DFT results

crystal & symmetry & case & method & remark & result \\
\hline
(111) face of silicon capped with chlorine atoms & - & reaction SiH2(g) + Cl* → SiH2Cl* (insertion in a surface bond) at a surface Si atom, 1.15 nm² surface cell & r²SCAN+rVV10 & not checked against measurements; a structure isn't fully relaxed; other bonds change too; the saddle covers only part of the step; the saddle may be that of another motion & ETS relative to separated reactants -0.18 eV \\
a-InGaZnO4 at a low density of 4.75 g/cm³ & - & O atom (bonded to 1 In, 1 Ga and 1 Zn; 2.73 Å from the defect) at an O vacancy (charge +2; the missing O was bonded to 2 In, 1 Ga and 1 Zn; nearest metals Ga at 2.1 Å, In at 2.2 Å, In at 2.7 Å, Zn at 2.9 Å and Ga at 3.1 Å) & HSE06 on r²SCAN geometries & such values missed their lab check; a learned potential made the glass; includes a lasting rearrangement of the glass & oxygen-17 quadrupolar coupling C_Q 5.42 MHz \\
the fcc Rh(111) / 6 atomic planes of Ta-terminated anti-CdI2-type Ta2N(0001) / fcc Rh(111) junction & - & listed from the bottom up, matched at 4:3:4 surface cells, strained by up to 0.6%, each crystal's close-packed rows turned from the last one's by 30° then 30°, the two leads aligned & r2SCAN & an idealized interface & interlayer separation, lower rhodium to Ta2N 2.18 angstrom; smallest rhodium-nitrogen distance between the lower Rh and the Ta2N 3.49 angstrom; smallest rhodium-tantalum distance between the lower Rh and the Ta2N 2.43 angstrom \\
Cu2O(100) with a bridging OH density of 5.6 nm⁻², as a model of the native oxide on Cu & - & reaction [C5H7O2]* + Ru(tmm)(CO)3 → [C5H7O2]Ru(tmm)(CO)2* + CO (Ru(tmm)(CO)3 = tricarbonyl(trimethylenemethane)ruthenium) at a full inhibitor layer of acetylacetone (enol) (bound by Hacac + OH* → C5H7O2* + H2O; 2.8 per nm²), supercell area 1.43 nm², p_gas = 10 Pa & transition-state theory on HSE06-D3(BJ)//r²SCAN+rVV10 & not checked against measurements; an unconfirmed saddle; with estimated vibrations & kB T² d ln k/dT for the reaction from the adsorbed state at 250 °C 2.23 eV; common logarithm of the forward reaction rate coefficient (per second, from the adsorbed state) at 250 °C -9.1; log10(k_rev/s⁻¹) at 250 °C 4.0; log10 γ (γ = reaction probability per collision) at 250 °C -23.5 \\
bare ruthenium(0001) & - & MoCl5 adsorbed on a full inhibitor layer of acetylacetone (enol) (bound by Hacac → C5H7O2* + ½ H2; 2.5 per nm²), less one molecule per cell,, 1.57 nm² supercell & rev-vdW-DF2//r²SCAN+rVV10 & not checked against measurements & molecular adsorption energy (negative if bound) -2.65 eV \\
monoclinic HfO2 & P21/c & Sc on Hf's site next to interstitial H, charge 0, C1 symmetry & HSE06 at r²SCAN's lattice & - & H–O bond length at the defect 0.981 angstrom; H···O distance from the defect H atom to the nearest acceptor it points toward 1.808 angstrom \\
single WSe2 sheet & - & recoil ejection of Se from the surface, kick 25° from the outward normal at a random open azimuth to the Se atom, which has 3 Se-W bonds to the surface and is outermost, 1.51 nm² cell at 0 K, one trajectory after a recoil of 6.472 eV & r²SCAN molecular dynamics & - & local moment μ_Se (within atomic spheres, t = 244.56 fs) 1.09 Bohr magnetons \\
CoSi2(111) (bare, Si-Co-Si termination) & - & reacted MoF6 (split into F4Mo (on Co and Si) and 2 × F (on Si)), 0.91 nm⁻² coverage & r²SCAN on r²SCAN+rVV10 geometries & other products may be lower & adsorbate-modified work function 5.49 eV \\
crystalline Ga2O3 & C2/m & etch reaction 1/2 Ga2O3(s) + 3 CF3COOH(g) → Ga(CF3COO)3(g) + 1.5 H2O(g) & HSE06-D3(BJ)//r²SCAN+rVV10 & only r2SCAN+rVV10 has a lab check's verdict & overall reaction energy per atom removed 0.81 eV \\
Mo at the coincidence-site interface formed by Ru(0001) and WC-structure TaN(0001) with Ta termination & - & areal solute density 1/1.01 nm⁻², commensurate 16:13 surface cells, θ = 13.9°, ε(TaN) = 2.2%, 2.2% & r2SCAN & not checked against measurements; an idealized interface, with no sites tried inside the TaN; the host has moments that may be an artifact; the conductor would break within itself first & ΔE_seg (free surface) for a solute moving from a bulk Ru substitutional site onto the TaN fracture surface, negative if bound 0.86 eV \\
hexagonal SiC (4H, P6₃mc) with 1.3×10²¹ Sb atoms/cm³ occupying 2.78% of the C positions & - & periodic neutral impurity centers of 3m symmetry, hexagonal site with a first shell of 4 Si, pristine r2SCAN lattice vectors, non-SOC calculation & HSE06 on r²SCAN geometries & not checked against measurements; another form is close in energy, and other methods may prefer it & ratio of doped to pristine band group velocity at the Fermi level, with supercell folding corrected for 0.99; retained spectral weight (unfolded band, Fermi surface) 72 %; Sb band character at EF 5.5 %; replaced-atom character of the undoped band at the Fermi surface 0.7 % \\
a-InGaZnO (In:Ga:Zn = 3:2:1) & - & O atom (bonded to 2 In and 2 Ga; 2.61 Å from the defect) at interstitial H (charge -1; as a hydroxyl; nearest metals Zn at 2.3 Å, Ga at 2.5 Å, In at 2.7 Å, In at 2.7 Å and In at 2.7 Å) & HSE06 on r²SCAN geometries & such values missed their lab check; a learned potential made the glass; it may ionize in a larger cell; metals trap two of the electrons, and in HSE06 such forms are almost never as stable as charge +1; includes a lasting rearrangement of the glass & oxygen-17 quadrupolar coupling C_Q 3.84 MHz \\